{"compound": "Ag3 Au2", "space_group": "C2/m", "method": "HSE06", "remark": "doubtful: it includes the strain energy of another functional's geometry", "formation energy per atom [eV/atom]": -0.05}
{"compound": "Cd1 Cu2 S3 Si1 Te1", "space_group": "Cm", "system": "Bi(S) defect (site 1 of 2), sublattice concentration 1/12", "method": "HSE06", "ΔE_sub [eV]": 2.67}